When a neutral B monovacancy (V_{B}) in Na2B2Se7 (space group #2) (calculated in a cell of 44 atoms) is calculated with HSE, the mean outward shift of the defect site's first shell of neighbours is -0.108 Å and the largest shift of a host atom is 1.302 Å. When a neutral Mo monovacancy (V_{Mo}) (next to 4 Mo and 4 Ta) in Mo3Ta5 (space group #25) (calculated in a cell of 32 atoms) is calculated with r²SCAN, the mean outward shift of the defect site's first shell of neighbours is -0.055 Å and the largest shift of a host atom is 0.091 Å. When a neutral Cu vacancy (6-fold site) in CaCu7O12 (space group Im-3) (40-atom cell) is calculated with r²SCAN, the mean outward shift of the defect site's first shell of neighbours is 0.096 Å and the largest shift of a host atom is 0.251 Å. When a neutral C monovacancy (v_{C}) (next to 3 Nb and 3 V) in VNb4C2N3 (space group #156) (calculated in a cell of 40 atoms) is calculated with r²SCAN, the mean outward shift of the defect site's first shell of neighbours is 0.065 Å and the largest shift of a host atom is 0.112 Å.